Fe2 O9 Pb1 Sr3 [#164]
functional: DFT (r2SCAN)
net magnetic moment: 0.53 μB/atom

Co1 N5 Zr4 [#87], spins alternating (101) planes
functional: HISS
net magnetic moment: 0.00 μB/atom